Computed values

Q: What does r2SCAN+rVV10 give for RuPt2CuAl8 in P422 (remark: doubtful: the cells may differ in a second way, such as a distortion that only some of them made, so their differences needn't come from the stated change)?
A: The near-Fermi-level density of states (DOS, window half-width ≈ 0.4 eV) is 0.416 states/eV per atom.

Q: What does DFT-LDA give for a neutral Zn-on-vanadium antisite (Zn(V)) in VZn3Ga3 in R-3m, #166 (calculated in a cell of 28 atoms)?
A: The near-Fermi-level density of states (DOS, window half-width ≈ 0.4 eV) is 0.329 states/eV per atom.

Q: What does rev-vdW-DF2 give for C11b MoGe2?
A: The near-Fermi-level density of states (DOS, window half-width ≈ 0.4 eV) is 0.246 states/eV per atom.

Task: estimate the HISS result for a neutral Ti-on-Ir antisite in TiIrSi in Pnma (24-atom cell) (remark: doubtful: the average over energy may be far from the value at the Fermi level itself, and can even change the other way).
Answer: near-Fermi-level density of states (DOS, window half-width ≈ 0.4 eV) 0.360 states/eV per atom

Task: estimate the HISS result for an Au atom occupying a vanadium lattice site (Au(V)) in Cu3Au-type VIr3 (1 in every 8 substituted).
Answer: near-Fermi-level density of states (DOS, window half-width ≈ 0.4 eV) 0.394 states/eV per atom

Task: estimate the r2SCAN-L result for a Ru atom occupying a Fe lattice site (Ru(Fe)) (next to 8 Co and 6 Fe) in Fe6Co5Pt in P-3m1, #164 (1 in every 18 substituted).
Answer: near-Fermi-level density of states (DOS, window half-width ≈ 0.4 eV) 0.793 states/eV per atom, spin polarisation in the vicinity of the Fermi level -65.10 %, net μ_spin per cell 78.58 Bohr magnetons and largest local magnetic moment (spin contribution) 2.904 Bohr magnetons

Q: What does r2SCAN meta-GGA give for Li substituting for Nb in Nb3Te in Pm-3n (16.7% Li)?
A: The near-Fermi-level density of states (DOS, window half-width ≈ 0.4 eV) is 0.626 states/eV per atom.

Q: What does DFT-LDA give for a neutral N-on-P antisite (N(P)) (site 2 of 2) in B6N3P2As in P3m1, #156 (calculated in a cell of 48 atoms)?
A: The near-Fermi-level density of states (DOS, window half-width ≈ 0.4 eV) is 0.041 states/eV per atom.

Q: What does HSE06 hybrid DFT give for a neutral Y-on-In antisite (Y(In)) (next to 6 Rh) in Y2Rh3PdIn2 in P3m1, #156 (calculated in a cell of 32 atoms)?
A: The near-Fermi-level density of states (DOS, window half-width ≈ 0.4 eV) is 0.443 states/eV per atom.

Q: What does r2SCAN meta-GGA give for a Cl atom occupying a N lattice site (Cl(N)) in V4N2PAs in P-6m2, #187 (1 in every 8 substituted)?
A: The near-Fermi-level density of states (DOS, window half-width ≈ 0.4 eV) is 0.628 states/eV per atom.

Q: What does DFT-LDA give for LiIrF6 in R-3, #148?
A: The near-Fermi-level density of states (DOS, window half-width ≈ 0.4 eV) is 0.554 states/eV per atom, the spin polarisation in the vicinity of the Fermi level is -75.38 % and the largest local magnetic moment (spin contribution) is 1.128 Bohr magnetons.

Q: What does DFT (PBEsol) give for a neutral O interstitial (O(i)) in TiTa5W6 in C2/m, #12 (calculated in a cell of 24 atoms)?
A: The near-Fermi-level density of states (DOS, window half-width ≈ 0.4 eV) is 0.653 states/eV per atom.

Q: What does r2SCAN+D3(BJ) give for a neutral F vacancy (V(F)) (2-fold site) in PdHF6 in C2/m, #12 (calculated in a cell of 32 atoms)?
A: The near-Fermi-level density of states (DOS, window half-width ≈ 0.4 eV) is 0.526 states/eV per atom.

Q: What does r2SCAN meta-GGA give for an Y atom occupying a Bi lattice site (Y(Bi)) in Bi2O2Te in I4/mmm, #139 (1 in every 10 substituted)?
A: The near-Fermi-level density of states (DOS, window half-width ≈ 0.4 eV) is 0.023 states/eV per atom.

Task: estimate the DFT (PBEsol) result for Fe substituting for V in VMoPtNi in Pmmm (1 in 8).
Answer: near-Fermi-level density of states (DOS, window half-width ≈ 0.4 eV) 0.882 states/eV per atom, spin polarisation in the vicinity of the Fermi level 0.95 %, net μ_spin per cell 3.033 Bohr magnetons and largest local magnetic moment (spin contribution) 2.291 Bohr magnetons

Q: What does r2SCAN meta-GGA give for a neutral P vacancy (site 3 of 4) in Au4InP10 in R3m (30-atom cell)?
A: The near-Fermi-level density of states (DOS, window half-width ≈ 0.4 eV) is 0.243 states/eV per atom.

Q: What does HISS give for a neutral Zn-on-Rh antisite (Zn(Rh)) in MgY3Ir2RhZn2 in Amm2, #38 (calculated in a cell of 36 atoms)?
A: The near-Fermi-level density of states (DOS, window half-width ≈ 0.4 eV) is 0.435 states/eV per atom.

Task: estimate the DFT (PBEsol) result for a Na atom occupying a Sr lattice site (Na(Sr)) in Sr2RuRhO6 in R-3, #148 (1 in every 6 substituted).
Answer: near-Fermi-level density of states (DOS, window half-width ≈ 0.4 eV) 0.523 states/eV per atom, spin polarisation in the vicinity of the Fermi level 10.02 %, net μ_spin per cell 7.712 Bohr magnetons and largest local magnetic moment (spin contribution) 1.301 Bohr magnetons

Q: What does r2SCAN+rVV10 give for a neutral Ni vacancy (V(Ni)) (site 2 of 4) in RhCo2Ni9 in P4/mmm, #123 (calculated in a cell of 48 atoms)?
A: The near-Fermi-level density of states (DOS, window half-width ≈ 0.4 eV) is 1.063 states/eV per atom, the spin polarisation in the vicinity of the Fermi level is -70.19 %, the net μ_spin per cell is 46.42 Bohr magnetons and the largest local magnetic moment (spin contribution) is 2.088 Bohr magnetons.

Q: What does vdW-DF give for a neutral Al interstitial in LaIr2Al3 in P6/mmm (36-atom cell)?
A: The near-Fermi-level density of states (DOS, window half-width ≈ 0.4 eV) is 0.536 states/eV per atom.

Task: estimate the rMS-RPBEl result for a Sc atom occupying an Y lattice site (Sc(Y)) in YPd5Sn in P4/mmm, #123 (Sc doping level: 25%).
Answer: near-Fermi-level density of states (DOS, window half-width ≈ 0.4 eV) 0.253 states/eV per atom

Q: What does DFT (PBEsol) give for a Mn atom occupying a Ni lattice site (Mn(Ni)) in ZrNiCuZn in F-43m, #216 (1 in every 8 substituted)?
A: The near-Fermi-level density of states (DOS, window half-width ≈ 0.4 eV) is 0.746 states/eV per atom, the spin polarisation in the vicinity of the Fermi level is -6.38 %, the net μ_spin per cell is 2.082 Bohr magnetons and the largest local magnetic moment (spin contribution) is 2.312 Bohr magnetons.

Q: What does DFT-LDA give for a neutral H interstitial (H(i)) in SnSb3 in Pmm2, #25 (calculated in a cell of 32 atoms)?
A: The near-Fermi-level density of states (DOS, window half-width ≈ 0.4 eV) is 0.409 states/eV per atom.

Q: What does r2SCAN meta-GGA give for N substituting for O (next to 2 W) in WTiO4 in Pmc21 (1 in 16)?
A: The near-Fermi-level density of states (DOS, window half-width ≈ 0.4 eV) is 0.349 states/eV per atom.

Task: estimate the r2SCAN meta-GGA result for LaPdHg in P31m, #157.
Answer: near-Fermi-level density of states (DOS, window half-width ≈ 0.4 eV) 0.670 states/eV per atom

Q: What does r2SCAN+rVV10 give for a Cd atom occupying a Sn lattice site (Cd(Sn)) (site 1 of 2) in Ni8AgCu4Sn3 in Pmmm, #47 (1 in every 6 substituted)?
A: The near-Fermi-level density of states (DOS, window half-width ≈ 0.4 eV) is 0.473 states/eV per atom.

Task: estimate the DFT (PBEsol) result for Ti5SeS3 in Cm.
Answer: near-Fermi-level density of states (DOS, window half-width ≈ 0.4 eV) 0.725 states/eV per atom and excess enthalpy over a mechanical mixture of I4/m Ti5Se4 and I4/m Ti5S4 1.717 meV/atom

Q: What does HISS give for a Ru atom occupying a Co lattice site (Ru(Co)) in CaCo2SiP in I4mm, #107 (1 in every 10 substituted)?
A: The near-Fermi-level density of states (DOS, window half-width ≈ 0.4 eV) is 0.206 states/eV per atom.

Q: What does DFT-LDA give for A15 Nb3Ir?
A: The near-Fermi-level density of states (DOS, window half-width ≈ 0.4 eV) is 0.790 states/eV per atom.

Q: What does mBEEF give for a N atom occupying a C lattice site (N(C)) (site 2 of 7) in TaSi6C7 in R3m, #160 (N doping level: 14.3%)?
A: The near-Fermi-level density of states (DOS, window half-width ≈ 0.4 eV) is 0.157 states/eV per atom.

Q: What does rev-vdW-DF2 give for Sn3Ge7 in Imm2, #44?
A: The near-Fermi-level density of states (DOS, window half-width ≈ 0.4 eV) is 0.107 states/eV per atom.

Task: estimate the optB88-vdW result for Pt4Se5STe2 in P1.
Answer: near-Fermi-level density of states (DOS, window half-width ≈ 0.4 eV) 0.287 states/eV per atom